When a (112̄0)-oriented film of KCaCO₃F (around 8 Å in thickness) is calculated with HSE06, the electron affinity (EA) is 1.56 eV.